Simulation summary

compound  space group  system  method  computed band gap [eV]
trigonal SrMg2P2 (strontium magnesium phosphide)  P-3m1, #164  (11-20) surface plane, slab thickness = 10.7 Å  HSE06  2.06
NiRh3Al8  Pm-3m  -  mBEEF  0.00